Calculated properties

1. Pt5S2Se3Te5 in P3m1, Bi substituting for Te (site 4 of 5), 1 in 15: HSE06+D3(BJ) mean density of states in a window of roughly ±0.4 eV centred on E$_F$ 0.212 states/eV per atom
2. trigonal In$_2$AlAs$_3$ in P-3m1, No. 164, neutral vacant As site (next to 6 In), supercell size: 24 atoms: PBEsol (remark: doubtful) mean density of states in a window of roughly ±0.4 eV centred on E$_F$ 0.372 states/eV per atom
3. trigonal InSb$_4$Te$_7$ in P-3m1, No. 164, neutral vacant Te site (site 4 of 4), supercell size: 36 atoms: MS0 mean density of states in a window of roughly ±0.4 eV centred on E$_F$ 0.290 states/eV per atom
4. tetragonal Y$_2$Pt$_4$AgAl$_3$ in P-4m2, No. 115: r2SCAN mean density of states in a window of roughly ±0.4 eV centred on E$_F$ 0.435 states/eV per atom
5. hexagonal Sc$_4$GeN$_3$ in P6$_3$/mmc, No. 194: PBEsol mean density of states in a window of roughly ±0.4 eV centred on E$_F$ 0.177 states/eV per atom, G$_{VRH}$ 118.0 GPa, isotropic Young's modulus in the Voigt–Reuss–Hill (VRH) scheme 284.2 GPa, c$_{11}$ 324.3 GPa, c$_{12}$ 85.32 GPa, c$_{13}$ 78.13 GPa
6. monoclinic Ca$_3$Ir$_2$B in C2/c, No. 15, neutral vacant Ca site (3-fold site), supercell size: 24 atoms: r2SCAN mean density of states in a window of roughly ±0.4 eV centred on E$_F$ 0.391 states/eV per atom
7. cubic HfZrTa$_4$ in F-43m, No. 216, neutral Hf on the Ta site, supercell size: 24 atoms: PBEsol mean density of states in a window of roughly ±0.4 eV centred on E$_F$ 1.731 states/eV per atom
8. Fe4Ir3Ni in C2/m: HSE12s (remark: not the ground state) mean density of states in a window of roughly ±0.4 eV centred on E$_F$ 0.403 states/eV per atom, spin polarisation in the vicinity of the Fermi level -31.68 %, largest single-site spin moment (m$_{max}$) 3.590 Bohr magnetons
9. tetragonal Sc$_3$Cu$_2$Al in P4/mmm, No. 123: r2SCAN mean density of states in a window of roughly ±0.4 eV centred on E$_F$ 0.637 states/eV per atom
10. tetragonal Ti$_3$VCo$_4$ in P4/mmm, No. 123, Ta at the Ti position (14-fold site), 1 out of 12: r2SCAN mean density of states in a window of roughly ±0.4 eV centred on E$_F$ 0.640 states/eV per atom, spin polarisation in the vicinity of the Fermi level 66.77 %, net magnetic moment of the simulation cell (spin only) 19.78 Bohr magnetons, largest single-site spin moment (m$_{max}$) 1.397 Bohr magnetons
11. tetragonal Ga$_5$AlSn in P4/mmm, No. 123, neutral Ga on the Sn site, supercell size: 28 atoms: PBEsol mean density of states in a window of roughly ±0.4 eV centred on E$_F$ 0.413 states/eV per atom
12. triclinic NbMo$_3$Se$_6$Te$_2$ in P1, No. 1, As at the Te position (next to 1 Mo and 2 Nb), 1 out of 4: r²SCAN+D3(BJ) (remark: doubtful: the average over energy may be far from the value at the Fermi level itself, and can even change the other way) mean density of states in a window of roughly ±0.4 eV centred on E$_F$ 0.301 states/eV per atom